DFT results

PBEsol gives the (0001) surface of Cu2Al3 (space group P-3m1) (15.0 Å film) (remark: doubtful) a density of states within about 0.2 eV of the Fermi energy of 0.306 states/eV per atom. PBE predicts that the (010) surface of beta-Ga2Se3 (space group Cc) (11.7 Å film) has an electron affinity χ of 4.05 eV. PBE+D3(BJ) gives a Ge dopant on a Ga site (Ge$_{\mathrm{Ga}}$) in ordered In$_{0.5}$Ga$_{0.5}$Se (space group P$\bar{6}$m2) (25% Ge-doped) a lattice constant a of 3.935 Å, a lattice constant c of 16.25 Å, a mean distance between the dopant and its 4 nearest neighbours of 2.526 Å and a change in average atomic volume of 1.348 %. PBEsol gives the (110) surface plane of TaWMo (space group I4mm) (9.0 Å thick layer) a surface formation energy of 3.24 J/m^2. PBEsol gives a neutral vacant P site (Va$_{\mathrm{P}}$) in a sheet of FePS$_3$ (periodic cell with 30 atoms) an E$_{vac}$ − E$_{VBM}$ of 5.20 eV. LDA predicts that the (001) surface plane of ordered NiGe$_{0.5}$Si$_{0.5}$ (space group P2$_1$) (9.2 Å thick layer) (remark: doubtful: it includes the strain energy of another functional's geometry) has a surface formation energy of 1.10 J/m^2. PBE predicts that a neutral Hf vacancy in TiHfCN (space group R3m) (64-atom cell) has a mean radial displacement of the defect's first coordination shell (positive outward) of 0.074 Å and a maximum host-atom displacement of 0.100 Å. SevenNet-l3i5 (machine-learned potential) gives the (11$\bar{2}$0) surface plane of ordered LiTa$_{0.5}$Nb$_{0.5}$O$_3$ (space group R$\bar{3}$) (7.8 Å thick layer) a surface formation energy of 1.07 J/m^2. PBE gives a 2D sheet of GeCrTe$_3$ an E$_{vac}$ − E$_{VBM}$ of 4.97 eV. PBEsol gives the (110) surface plane of MoGeSi (space group I4mm) (9.2 Å thick layer) a vacuum work function of 4.32 eV. r²SCAN+SOC predicts that the (110) surface plane of ScTaRu$_2$ (space group Fm$\bar{3}$m) (11.1 Å thick layer) (remark: doubtful: it includes the strain energy of another functional's geometry) has a surface formation energy of 2.57 J/m^2. PBEsol predicts that Cd$_6$Te$_5$S (space group P31m) has a volumetric mass density of 5.732 g cm⁻³, an average nearest-neighbor distance of 2.692 Å, a lattice constant a of 7.804 Å, a lattice constant c of 7.384 Å, an average distance between S and its 4 nearest neighbours of 2.551 Å and an average distance between Te and its 4 nearest neighbours of 2.809 Å. EAM (force field) gives the (11-20) surface of Au2Ag (space group P-3m1) (7.2 Å film) a surface formation energy of 1.12 J/m^2. PBEsol predicts that BSbO4 (space group I41/amd) has a mean atomic volume of 9.1 Å³/atom. PET-OMat-S (machine-learned potential) predicts that ordered Sn$_{0.0625}$Si$_{0.3125}$Ge$_{0.625}$ (space group Imm2) has a mean atomic volume of 23.4 Å³/atom. r2SCAN predicts that Hf2ZrAl (space group Pmm2) has a density of states within about 0.4 eV of the Fermi energy of 0.835 states/eV per atom. HSE06@PBE gives a 2D sheet of SnPbO$_2$ (space group P4/nmm) (2-layer-thick film) a theoretical E$_g$ (direct) of 3.117 eV. PET-OMat-S (machine-learned potential) gives Ga$_3$PN$_2$ (space group Cmc2$_1$) a mean atomic volume of 14.3 Å³/atom. PBEsol predicts that the (010) surface plane of orthorhombic FeTe$_2$ (6.2 Å thick layer) (remark: doubtful) has a surface formation energy of 1.08 J/m^2. PBE gives the (11$\bar{2}$0) surface plane of Al$_2$NP (space group P3m1) (5.2 Å thick layer) an average nearest-neighbor distance of 1.975 Å, a film thickness (nucleus to nucleus) of 4.353 Å and a minimum interatomic distance of 1.816 Å. PBEsol gives N substituting for O (site 4 of 4) in YScSi2O7 (space group C2) (7.14% N) a theoretical widest band gap in the vicinity of the Fermi level of 2.965 eV and a theoretical occupied-unoccupied gap of 0.990 eV. PBE+D3(BJ) predicts that the (11$\bar{2}$0) surface plane of ordered In$_{0.2}$Ga$_{0.4}$Al$_{0.4}$Sb (space group R3m) (8.8 Å thick layer) has an electron affinity χ of 3.98 eV. PBEsol gives ordered ZnSe$_{0.2}$Te$_{0.8}$ (space group I$\bar{4}$) a bulk modulus K of 52 GPa. LDA predicts that ordered HfSn$_{0.5}$Ge$_{0.5}$O$_4$ (space group Immm) has a hole conductivity effective mass (directional harmonic mean) of 1.654 m0.